DFT results

We ran PBE on Pb7S4Se3 (R-3m) (+2.25% [0001] uniaxial strain) and found that its mean transverse strain is -0.728 %.